Calculated properties

At the r2SCAN+D3(BJ) level, HfPtS$_{4}$ [P1, No. 1] shows a d$_{max}$ from Hf to its first coordination shell of 2.600 Å.

At the DFT-PBEsol level, hafnium germanate (HfGeO$_{4}$) [Cmmm, No. 65] (-2.4% (100) biaxial strain) shows a strong-absorption onset (α = 10 μm⁻¹) of 4.962 eV, a reflectivity at 589 nm of 14.30 %, an index of refraction n for 589 nm light of 2.216, a 589 nm extinction coefficient of 0.005, an index of refraction n for 193 nm light of 2.720 and a 193 nm extinction coefficient of 1.100.

According to vdW-DF-C09, AgNi$_{3}$Au$_{3}$In$_{3}$ [P3m1, No. 156] has an average DOS within approximately ±0.2 eV of the Fermi level of 0.497 states/eV per atom.

At the MACE-MPA-0 (machine-learned potential) level, Mg$_{2}$Cd$_{2}$S$_{3}$Se [P4/mmm, No. 123] shows a bulk modulus B$_{0}$ of 71 GPa.

According to OFR2, CdScPS [R3m, No. 160] has a conduction-band effective mass of 0.26 mₑ.

According to DFT-HSE06, Sr$_{2}$IrPt$_{3}$In$_{4}$ [P$\bar{4}$m2, No. 115] has a cell volume per atom of 23.0 Å3/atom.

At the rVV10 level, C$_{28}$H$_{20}$N$_{2}$O$_{2}$S$_{2}$ [P2$_{1}$/c, No. 14] (under an applied pressure of 1.5 GPa) shows a lowest zone-center optical phonon frequency (negative if imaginary) of 36.24 cm^-1.

At the AM05 level, Pd$_{7}$Cu$_{2}$ [C2/m, No. 12] shows an average DOS within approximately ±0.2 eV of the Fermi level of 1.351 states/eV per atom.